Si(111), with one F on each top Si atom, C atom (bonded to H, N and C; one of 2 alike) of intact adsorbed pyridine, coverage 0.87 per nm² by r2SCAN ΔSCF on r2SCAN+rVV10 geometries (remark: not checked against measurements; an idealized termination) => initial-state part of the C 1s shift (relative to C bonded to H, N and C in gaseous pyridine) 3.03 eV
OH-terminated m-ZrO2(-111) (4.5 bridging OH nm⁻²), C atom (in C7H12NOZr; bonded to 3 H and N; one of 2 alike) of the adsorbed product of the step O-Zr(C5H5)(NMe2)2* + H2O → O-Zr(C5H5)(NMe2)(OH)* + HNMe2 (earlier: ZrCp(NMe2)3 binds at O-H and loses NMe2 as HNMe2), adsorption density 0.75 nm⁻² by r2SCAN ΔSCF on r2SCAN+rVV10 geometries (remark: not checked against measurements; the product may have lower forms) => initial-state part of the C 1s shift (relative to C bonded to 3 H and N in gaseous ZrCp(NMe2)3) 0.42 eV
uncovered, distorted (100) face of TaN in its cubic phase, C atom (bonded to 3 H and C; one of 4 alike) of intact adsorbed SiH2(NEt2)2, adsorption density 0.65 nm⁻² by r2SCAN ΔSCF on r2SCAN+rVV10 geometries (remark: not checked against measurements; the thin slab distorts; the surface is metastable, as it has a lower form; the slab is probably too thin, so it may be 0.4 eV off) => initial-state part of the C 1s shift (relative to C bonded to 3 H and C in gaseous SiH2(NEt2)2, after adding the adsorbate-free surface's work function) 0.97 eV
NH-terminated TiN(111) (1 ML of NH on the sites of the next N layer), C atom (in C4H10AlO; bonded to H, O and 2 C) of the adsorbed product of the step N-H* + AlMe2(OiPr) → N-AlMe(OiPr)* + CH4, adsorption density 1.08 nm⁻² by r2SCAN ΔSCF on r2SCAN+rVV10 geometries (remark: not checked against measurements; an idealized termination; the product may have lower forms) => initial-state part of the C 1s shift (relative to C bonded to H, O and 2 C in gaseous AlMe2(OiPr), after adding the adsorbate-free surface's work function) -0.94 eV